trigonal V2N (P-31m), O hopping between interstitial positions, 1 bar O2 atmosphere, fastest transport direction, lying in the (001) plane, ideal dilute solution assumed, compound formation excluded | PBEsol + harmonic transition-state theory on rescaled r2SCAN geometries and vibrations (remark: not checked against measurements; one saddle of the network is mostly a move of host atoms, with an assumed prefactor; beyond the dilute limit, so only a formal value) | log₁₀[Φ/(atoms m⁻¹ s⁻¹)] at 100 °C: 25.3 | log₁₀[Φ/(atoms m⁻¹ s⁻¹)] at 400 °C: 21.7 | log₁₀[Φ/(atoms m⁻¹ s⁻¹)] at 800 °C: 20.1
GaN, Ge(Ga)-V(N) pair, total magnetic moment 1 μB for q = +1 and 0 μB for q = 0 | DD-r2SCAN | (0/+) thermodynamic transition level above the valence band edge: 2.77 eV | (0/+) thermodynamic transition level below the conduction band edge: 0.92 eV
adsorbed NiI2 on Al-terminated Ni2Al3(10-11) | optB88-vdW//rev-vdW-DF2 (remark: the same calculation in rev-vdW-DF2 missed its lab check on binding energies) | harmonic Gibbs free energy of adsorption at 10 Pa and 200 °C: -4.25 eV | harmonic Gibbs free energy of adsorption at 10 Pa and 300 °C: -3.98 eV | harmonic Gibbs free energy of adsorption at 10 Pa and 400 °C: -3.71 eV
wz-AlN:Zn,Zr with 16.7% Zn and 16.7% Zr as percentages of all cation sites, ε = -3% (biaxial), (0001) film, Al32Zn8Zr8N48 SQS supercell, collective wurtzite-to-wurtzite inversion via the layered-hexagonal geometry | HSE06 on r2SCAN+rVV10 geometries (remark: not checked against measurements) | energy barrier for polarization reversal: 505.0 meV per formula unit
amorphous ternary oxide containing gallium and zinc in a mole ratio of 1 to 1, O atom (bonded to 3 Ga and 1 Zn at 1.89 to 2.15 Å), melt-quench model no. 8, without defects | LAK on r2SCAN geometries (remark: such values missed their lab check; a learned potential made the glass) | ¹⁷O NMR quadrupolar coupling parameter C_Q: -2.90 MHz
wurtzite ZnO (P63mc), Ag on Zn's site next to In on Zn's site, charge +1, spin 1/2, about C1 symmetry, nucleus: O with 4 Zn at 1.97 to 2.01 Å, 3.06 Å from the atom with the most spin | r2SCAN on HSE06 geometries (remark: in a test radical the isotropic part was over 25% off the all-electron value) | isotropic part of the ¹⁷O hyperfine tensor: -9.31 MHz | A_dip(¹⁷O) (A∥ = A_iso + 2A_dip): -2.36 MHz
the reaction Co(tmeda)Cl2* → CoCl2* + tmeda* on Si-terminated CoSi2(111) precovered with 16.1 Si per nm², 1.49 nm² cell, tmeda: tetramethylethylenediamine | r2SCAN+rVV10//rev-vdW-DF2 (remark: the same calculation in rev-vdW-DF2 missed its lab check on clean surfaces' barriers; only an estimate, as no saddle converged; a reactant or product has no intact minimum) | transition-state energy referenced to the vapour-phase reactant: -1.43 eV
EtSH adsorbed on bare Ge(111), with adatoms and rest atoms (2×2), molecular adsorption, coverage 0.60 nm⁻² | r2SCAN+rVV10 (remark: a bond of the surface opens) | Bader charge on the adsorbate (net, positive for electron loss): 0.14 e | ΔE_vac on adsorption: -0.53 eV